Simulation summary

HSE06 ΔSCF on r2SCAN+rVV10 geometries predicts that a C atom (bonded to H, O and 2 C) of intact adsorbed iPrOH on clean (101) face of TiO2 in the anatase structure (areal coverage of 0.86 per square nanometer) (remark: not checked against measurements) has a C 1s CLS vs. gaseous iPrOH (C bonded to H, O and 2 C) of -0.08 eV. RPBE ΔSCF on r2SCAN+rVV10 geometries gives a C atom (bonded to H, 2 C and Ir; C-C 1.43 to 1.51 Å, C-Ir 2.18 Å; one of 4 alike) of intact adsorbed (1,3-cyclohexadiene)(methylcyclopentadienyl)iridium on Ir(111), with a quarter layer of O in fcc hollows (2×2) (coverage 0.98 per nm²) (remark: not checked against measurements; partly dissociated, with a bond stretched by over 18%; a bond of the surface opens) a core-level C 1s binding-energy shift (relative to C bonded to H, 2 C and Ir in gaseous Ir(MeCp)(chd), a mean over 4 such atoms, after adding the adsorbate-free surface's work function) of -0.05 eV. r2SCAN ΔSCF on r2SCAN+rVV10 geometries predicts that a C atom (in C10H30N5Ta; bonded to 3 H and N; one of 10 alike) of reacted Ta(NMe2)5 (split into C8H24N4Ta (on Hf and O) and C2H6N (on Hf)) on HfO2(001) (monoclinic, clean surface) (areal coverage of 0.95 per square nanometer) (remark: not checked against measurements; the surface is metastable, as it has a lower form; includes a rearrangement of the slab; other products may be lower) has a core-level C 1s binding-energy shift relative to C bonded to 3 H and N in gaseous Ta(NMe2)5 of -0.08 eV, an initial-state part of the C 1s shift (relative to C bonded to 3 H and N in gaseous Ta(NMe2)5) of 1.19 eV and a final-state (screening) part of the C 1s shift (relative to C bonded to 3 H and N in gaseous Ta(NMe2)5) of -1.27 eV. r2SCAN ΔSCF on r2SCAN+rVV10 geometries predicts that a C atom (in C5H7O2; bonded to O and 2 C; one of 2 alike) of reacted acetylacetone (enol) (split into C5H7O2 (on In) and H (on O)) on pristine bixbyite-type In2O3(111) (areal coverage of 0.56 per square nanometer) (remark: not checked against measurements; other products may be lower; less sure, as electrons probably drifted into a level that the hole pulls down) has a ΔBE of C 1s with respect to C bonded to O and 2 C in isolated acetylacetone (C-O 1.25 Å, C-C 1.43 to 1.50 Å) of -0.62 eV and a final-state (screening) part of the C 1s shift (relative to C bonded to O and 2 C in gaseous Hacac, C-O 1.25 Å, C-C 1.43 to 1.50 Å) of -1.53 eV. PBEsol ΔSCF on r2SCAN+rVV10 geometries gives a C atom (in a molecule with no bond to the surface; bonded to H, 2 C and Hf; one of 10 alike) of intact adsorbed HfCp2Cl2 on (0001) face of beta-Si3N4 bearing 6.0 NH2 and 6.0 NH species per square nanometre (areal coverage of 0.67 per square nanometer) (remark: not checked against measurements) a core-level C 1s binding-energy shift (relative to C bonded to H, 2 C and Hf in gaseous HfCp2Cl2) of -1.43 eV. PBEsol ΔSCF on r2SCAN geometries predicts that an arsenic–aluminum defect pair (AsC–AlC) in diamond (C) (charge +2, atom: C with 3 C at 1.52 to 1.55 Å and 1 As at 1.83 Å, 1.8 Å from the defect) (remark: such values missed their lab check; one k-point can split like atoms by about 0.3 eV) has a ΔEB(C 1s) relative to the perfect crystal of 0.95 eV. PBEsol ΔSCF on r2SCAN+rVV10 geometries predicts that a C atom (bonded to 2 H, C and Zn, and to Zr of the surface) of intact adsorbed ZnEt2 on monoclinic ZrO2(-111) hydroxylated to 4.5 bridged OH groups/nm² (areal coverage of 0.75 per square nanometer) (remark: not checked against measurements; a bond of the surface opens) has a core-level C 1s binding-energy shift relative to C bonded to 2 H, C and Zn in gaseous ZnEt2 of -1.23 eV. r2SCAN ΔSCF on r2SCAN+rVV10 geometries gives a C atom (bonded to O and Co, and to Ru of the surface; one of 2 alike) of intact adsorbed dicobalt hexacarbonyl tert-butylacetylene on bare RuAl(110) (coverage 1.00 per nm²) (remark: not checked against measurements; partly dissociated, with a bond stretched by over 18%; at best metastable, as a reacted form is lower) a core-level C 1s binding-energy shift (relative to C bonded to O and Co in gaseous CCTBA, a mean over 6 such atoms, after adding the adsorbate-free surface's work function) of -3.27 eV, an initial-state part of the C 1s shift (relative to C bonded to O and Co in gaseous CCTBA, a mean over 6 such atoms, after adding the adsorbate-free surface's work function) of -0.35 eV and a final-state (screening) part of the C 1s shift (relative to C bonded to O and Co in gaseous CCTBA, a mean over 6 such atoms, after adding the adsorbate-free surface's work function) of -2.92 eV. HSE06 ΔSCF on r2SCAN+rVV10 geometries gives a C atom (in a molecule with no bond to the surface; bonded to 3 H and C; one of 2 alike) of intact adsorbed HNEt2 on am-SiO2 with a surface OH concentration of 4.1 per nm² (areal coverage of 0.69 per square nanometer) (remark: not checked against measurements; one small patch, and a learned potential made the glass; the surface is metastable, as it has a lower form; at best metastable, as a reacted form is lower) a core-level C 1s binding-energy shift (relative to C bonded to 3 H and C in gaseous HNEt2) of -0.46 eV. PBEsol ΔSCF on r2SCAN+rVV10 geometries gives a C atom (bonded to N and 3 C; one of 2 alike) of intact adsorbed W(NtBu)2(NMe2)2 on bare (010) surface of NiSi (space group Pnma, b < a and b < c) (areal coverage of 0.44 per square nanometer) (remark: not checked against measurements; the thin slab distorts; the surface is metastable, as it has a lower form; partly dissociated, with a bond stretched by over 18%) a core-level C 1s binding-energy shift (relative to C bonded to N and 3 C in gaseous W(NtBu)2(NMe2)2, after adding the adsorbate-free surface's work function) of -0.17 eV. PBEsol ΔSCF on r2SCAN+rVV10 geometries predicts that a C atom (in C2H6GaO; bonded to 2 H, C and Ga) of the adsorbed product of the step O-GaEt2* + H2O → O-GaEt(OH)* + C2H6 (earlier: GaEt3 binds at O-H and loses Et as C2H6) on am-InGaZnO4 with a surface OH concentration of 6.9 per nm² (areal coverage of 0.86 per square nanometer) (remark: not checked against measurements; one small patch, and a learned potential made the glass; the surface is metastable, as it has a lower form; the product may have lower forms) has a CLS of C 1s relative to C bonded to 2 H, C and Ga in triethylgallium vapour of -0.70 eV. r2SCAN ΔSCF on r2SCAN+rVV10 geometries predicts that a C atom (in C4H12O4Ti; bonded to 3 H and O; C-O 1.40 Å; one of 3 alike) of reacted Ti(OMe)4 (turned into C4H13O5Ti (with OH from the slab, on Si)) on Si(100)-(2×1), with one OH and one H on each dimer, and every OH on the same side of the row (coverage 0.85 per nm²) (remark: not checked against measurements; the surface is metastable, as it has a lower form; other products may be lower) has a core-level C 1s binding-energy shift (relative to C bonded to 3 H and O in gaseous Ti(OMe)4) of -0.62 eV, an initial-state part of the C 1s shift (relative to C bonded to 3 H and O in gaseous Ti(OMe)4) of 0.51 eV and a final-state (screening) part of the C 1s shift (relative to C bonded to 3 H and O in gaseous Ti(OMe)4) of -1.13 eV. r2SCAN ΔSCF on r2SCAN+rVV10 geometries gives a C atom (in C5H7O; bonded to 2 C, and to 3 Ti of the surface) of reacted acetylacetone (enol) (split into C5H7O (on Ti), O (on Ti) and H (on Ti)) on uncovered (0001) face of titanium (areal coverage of 0.84 per square nanometer) (remark: not checked against measurements; other products may be lower) a core-level C 1s binding-energy shift (relative to C bonded to O and 2 C in gaseous Hacac, 1.25, 1.43 and 1.50 Å from its heavy neighbours, after adding the adsorbate-free surface's work function) of -4.74 eV, an initial-state part of the C 1s shift (relative to C bonded to O and 2 C in gaseous Hacac, 1.25, 1.43 and 1.50 Å from its heavy neighbours, after adding the adsorbate-free surface's work function) of -1.01 eV and a final-state (screening) part of the C 1s shift (relative to C bonded to O and 2 C in gaseous Hacac, 1.25, 1.43 and 1.50 Å from its heavy neighbours, after adding the adsorbate-free surface's work function) of -3.73 eV. all-electron r2SCAN ΔSCF on r2SCAN+rVV10 geometries gives a C atom (bonded to 3 H and C) of gaseous ethanol (EtOH) (isolated gas-phase molecule) a C 1s chemical shift referenced to the carbon atom bonded to 4 H in the free CH4 molecule of -0.11 eV. r2SCAN ΔSCF on r2SCAN+rVV10 geometries predicts that a C atom (bonded to 3 H and N; one of 4 alike) of intact adsorbed SiMe2(NMe2)2 on am-Al2O3 with a surface OH concentration of 7.2 per nm² (areal coverage of 0.90 per square nanometer) (remark: not checked against measurements; one small patch, and a learned potential made the glass; the surface is metastable, as it has a lower form) has a C 1s core-level binding energy minus that of C bonded to 3 H and one N in SiMe2(NMe2)2(g) of 0.19 eV. r2SCAN ΔSCF on r2SCAN+rVV10 geometries gives a C atom (bonded to H, O and 2 C) of intact adsorbed iPrOH on hydroxylated w-ZnO(0001) with a bridging OH coverage of 5.6 nm⁻² (areal coverage of 0.92 per square nanometer) (remark: not checked against measurements; the slab has an unscreened polarization field; at best metastable, as a reacted form is lower; a bond of the surface opens) a C 1s CLS vs. gaseous iPrOH (C bonded to H, O and 2 C) of -2.17 eV, an initial-state part of the C 1s shift (relative to C bonded to H, O and 2 C in gaseous iPrOH) of -0.72 eV and a final-state (screening) part of the C 1s shift (relative to C bonded to H, O and 2 C in gaseous iPrOH) of -1.45 eV.